DFT (r2SCAN) predicts that rhombohedral GaCrO₃ (R3c) has a lattice parameter a of 5.006 Å and a c of 13.50 Å.
DFT (PBE) predicts that Se substituting for P in Ga2PAs (P3m1) (1 in 9) has a lattice parameter a of 4.006 Å, a c of 6.531 Å, an average nearest-neighbor distance at the 4-coordinate dopant site of 2.592 Å and a per-atom volume change ΔV/V0 of 2.077 %.